DFT results

compound, space group, case, functional, remark, mean transverse strain [%]
LaLuO3, P3m1, +0.75% uniaxial strain along [11-20], PBEsol, -, -0.346
TiTaNbC3, I4mm, +1% uniaxial strain along [110], r²SCAN, -, -0.154
trigonal Mn3Co6Ga2Ge, P-3m1, -1.5% uniaxial strain along [11-20], PBE, -, 0.456
Pb3SnTi2O9, Cm, -1% uniaxial strain along [010], LDA, doubtful: the cell may not be fully relaxed, 0.280
trigonal ScCuS2, P3m1, -0.8% uniaxial strain along [0001], PBEsol, -, 0.216
trigonal Ag7In3, P3m1, -1.6% uniaxial strain along [0001], PBE, "doubtful: the k-mesh, or the interpolation on it, may be too coarse", 0.575
rhombohedral ScBi2FeO6, R3, +0.75% uniaxial strain along [0001], PBEsol, not the ground state, -0.126
TiSn2S2Se4, P3m1, -1% uniaxial strain along [11-20], PBE+D3(BJ), -, 0.260